DFT results

We ran r2SCAN shifted to the HSE06 gap on ZnCaOSe (space group P63mc, #186) and found that its refractive index at 589 nm (across c) is 2.33 and its refractive index at 589 nm (along c) is 2.18. When cupric hypophosphite (space group P21/c, #14) is calculated with r2SCAN+rVV10, the elastic constant (C11) is 36.9 GPa, the elastic constant (C12) is 15.2 GPa, the elastic constant (C13) is 12.6 GPa, the elastic constant (C22) is 38.3 GPa, the elastic constant (C23) is 11.7 GPa and the elastic constant (C33) is 53.6 GPa. We ran DFT (r2SCAN) on RhRu2YB2 (space group Cmmm, #65) and found that its field gradient Vzz (Y) is 12.1 ×10²¹ V/m², its field gradient's asymmetry (Y) is 0.40, its field gradient Vzz (Ru) is 5.28 ×10²¹ V/m², its field gradient's asymmetry (Ru) is 0.85, its quadrupole coupling size (Ru) is 58.8 MHz and its highest NQR line (Ru) is 15.9 MHz. We ran DFT (r2SCAN) on RuZrC (space group P-62m, #189) and found that its absorption of a small sphere in water (400 to 700 nm) is 8.4 μm²/μm³ and its absorption of a small sphere in water (700 to 1350 nm) is 4.6 μm²/μm³. We ran r2SCAN+U on Mn2SnO4 (space group Imma) and found that its electron mass (along a) is 0.28 m_e, its electron mass (along c) is 0.28 m_e and its electron mass (along b) is 0.31 m_e. We ran DFT (r2SCAN) on Pt2Pd9Mn (space group P4/mmm, #123) and found that its mean Bader basin volume (Mn) is 10.7 Å³, its mean Bader basin volume (Pd) is 15.0 Å³ and its mean Bader basin volume (Pt) is 17.0 Å³. When CuGeIrS4 (space group Imma, #74) is calculated with DFT (r2SCAN), the field gradient Vzz (Cu) is 0.187 ×10²¹ V/m², the field gradient's asymmetry (Cu) is 0.90, the quadrupole coupling size (Cu) is 0.993 MHz, the highest NQR line (Cu) is 0.560 MHz, the field gradient Vzz (Ge) is -4.97 ×10²¹ V/m² and the field gradient's asymmetry (Ge) is 0.21. We ran DFT (r2SCAN) on RhMoZrHf (space group P4mm, #99) and found that its width of hyperbolic range is 0.00 eV and its mean interband ε2 from 800 to 2500 nm is 49. When Pt6Ba2GeB (space group R-3m, #166) is calculated with DFT (r2SCAN), the absorption of a small sphere in water (400 to 700 nm) is 19 μm²/μm³ and the absorption of a small sphere in water (700 to 1350 nm) is 5.0 μm²/μm³. We ran r2SCAN shifted to the HSE06 gap on TaYCa2N4 (space group P2/m, #10) and found that its refractive index at long wavelengths is 2.86, its electronic permittivity is 8.18, its refractive index at 589 nm is 3.54, its birefringence at long wavelengths is 0.232, its birefringence at 589 nm is 0.407 and its onset of direct absorption at 1 per μm is 1.87 eV. We ran DFT (r2SCAN) on B1 yttrium monophosphide and found that its mean Bader charge (Y) is 1.86 e and its mean Bader charge (P) is -1.86 e. We ran r2SCAN+rVV10 on GST415 (space group Immm, #71) and found that its nearest neighbours (Ge–Te) is 2.93 Å and its nearest neighbours (Sb–Te) is 3.00 Å. When Ru2FeCr (space group Amm2, #38) is calculated with DFT (r2SCAN), the nearest neighbours (Cr–Fe) is 2.38 Å, the nearest neighbours (Cr–Ru) is 2.49 Å and the nearest neighbours (Fe–Ru) is 2.52 Å. When BiSc4S2 (space group Cmcm, #63) is calculated with DFT (r2SCAN), the mean Bader basin volume (Sc) is 13.5 Å³, the mean Bader basin volume (Bi) is 40.4 Å³ and the mean Bader basin volume (S) is 25.8 Å³. We ran DFT (r2SCAN) on Zn4RhZr (space group F-43m, #216) and found that its permittivity at 633 nm (ε1) is 12 and its permittivity at 633 nm (ε2) is 33. We ran r2SCAN+rVV10 on In2ZnSe2S2 (space group P1, #1) and found that its distance to the next valence band is 0.06 eV.